1. amorphous Si3N4 surface with 4.3 NH2 nm⁻² and 4.3 NH nm⁻², reaction ZrCp(NMe2)3 → ZrC11H23N3* (in which the surface's N-Si bond parts; ZrCp(NMe2)3 = (cyclopentadienyl)tris(dimethylamido)zirconium), in-plane cell area 1.16 nm², pressure of the gas 10 Pa: transition-state theory on ωB97M-V//r2SCAN+rVV10 (remark: r2SCAN+rVV10 missed its lab check on sticking probabilities; its edge-sharing tetrahedra may be unusually reactive; one patch of a glass that a learned potential made; the slab has a lower form; with estimated vibrations) log10 of the rate constant from the adsorbed state in s⁻¹ at 250 °C -4.2
2. amorphous Al2O3 with 7.2 OH/nm², reaction [C5H7O2]* + AlMe2(OiPr) → Me* + [C5H7O2]AlMe(OiPr)* (AlMe2(OiPr) = isopropoxodimethylaluminium) at a full inhibitor layer of acetylacetone (enol) (bound by Hacac + OH* → C5H7O2* + H2O; 3.6 per nm²), less one molecule per cell,, in-plane cell area 1.11 nm², pressure of the gas 10 Pa: transition-state theory on optB88-vdW//r2SCAN+rVV10 (remark: not checked against measurements; a higher saddle may lie on the way; one patch of a glass that a learned potential made; the slab has a lower form; with estimated vibrations) log10 of the rate constant from the adsorbed state in s⁻¹ at 250 °C 0.4
3. bare Co(0001) slab, reaction CoCp2 → Co(C5H5)* + C5H5* (CoCp2 = bis(cyclopentadienyl)cobalt) at a full inhibitor layer of (dimethylamino)trimethylsilane (bound by SiMe3(NMe2) → SiC5H14N* + ½ H2; 2.0 per nm²), less one molecule per cell,, in-plane cell area 1.47 nm², pressure of the gas 10 Pa: transition-state theory on optB88-vdW//r2SCAN+rVV10 (remark: not checked against measurements; from a constrained structure, not a true saddle; the inhibitors move aside, over an unknown barrier; with estimated vibrations) log10 of the rate constant from the adsorbed state in s⁻¹ at 250 °C -1.2
4. bare Mo(110) slab, reaction Mo(NtBu)2(NMe2)2 → Mo(NtBu)(NMe2)2* + NtBu* (Mo(NtBu)2(NMe2)2 = bis(tert-butylimido)bis(dimethylamido)molybdenum) at a full inhibitor layer of butylphosphonic acid (bound by BuPO3H2 → PC4H10O3* + ½ H2; 5.9 per nm²), less one molecule per cell,, in-plane cell area 1.54 nm², pressure of the gas 10 Pa: transition-state theory on optB88-vdW//r2SCAN+rVV10 (remark: not checked against measurements; a structure isn't fully relaxed; a surface atom is drawn up, over an unknown barrier; from a constrained structure, not a true saddle; its electronic state is in doubt; the reference layer relaxed to a lower form; with estimated vibrations) log10 of the rate constant from the adsorbed state in s⁻¹ at 250 °C -59.5
5. amorphous SiO2 with 4.1 OH/nm², reaction O-[C3H9Si]* + Ir(acac)3 → O-Ir(acac)2* + [C3H9Si]acac (Ir(acac)3 = tris(acetylacetonato)iridium) at a full inhibitor layer of (dimethylamino)trimethylsilane (bound by SiMe3(NMe2) + H* → SiC3H9* + C2H7N; 2.8 per nm²), in-plane cell area 1.45 nm², pressure of the gas 10 Pa: transition-state theory on optB88-vdW//r2SCAN+rVV10 (remark: not checked against measurements; crowded by its periodic images; from a constrained structure, not a true saddle; one patch of a glass that a learned potential made; the slab has a lower form; with estimated vibrations) log10 of the rate constant from the adsorbed state in s⁻¹ at 250 °C -37.9
6. bare W(110) slab, reaction [C2H3O2]* + Mo(NtBu)2(NMe2)2 → NMe2* + [C2H3O2]Mo(NtBu)2(NMe2)* (Mo(NtBu)2(NMe2)2 = bis(tert-butylimido)bis(dimethylamido)molybdenum) at a full inhibitor layer of acetic acid (bound by AcOH → C2H3O2* + ½ H2; 7.4 per nm²), in-plane cell area 1.48 nm², pressure of the gas 10 Pa: transition-state theory on optB88-vdW//r2SCAN+rVV10 (remark: not checked against measurements; from a constrained structure, not a true saddle; with estimated vibrations) log10 of the rate constant from the adsorbed state in s⁻¹ at 250 °C -58.3
7. amorphous HfO2 with 6.7 OH/nm², reaction [C2H3O2]* + Hf(MeCp)2Me2 → Me* + [C2H3O2]Hf(MeCp)2Me* (Hf(MeCp)2Me2 = dimethylbis(methylcyclopentadienyl)hafnium) at a full inhibitor layer of acetic acid (bound by AcOH + OH* → C2H3O2* + H2O; 6.7 per nm²), less one molecule per cell,, in-plane cell area 1.19 nm², pressure of the gas 10 Pa: transition-state theory on HSE06-D3(BJ)//r2SCAN+rVV10 (remark: not checked against measurements; one patch of a glass that a learned potential made; with estimated vibrations) log10 of the rate constant from the adsorbed state in s⁻¹ at 250 °C -4.2
8. amorphous TiO2 with 4.1 OH/nm², reaction O-[C6H11]* + HfCl4 → O-HfCl3* + [C6H11]Cl at a full inhibitor layer of 3-hexyne (bound by hexyne + H* → C6H11*; 2.7 per nm²), in-plane cell area 1.46 nm², pressure of the gas 10 Pa: transition-state theory on HSE06-D3(BJ)//r2SCAN+rVV10 (remark: not checked against measurements; an unconfirmed saddle; one patch of a glass that a learned potential made; with estimated vibrations) log10 of the rate constant from the adsorbed state in s⁻¹ at 250 °C -8.1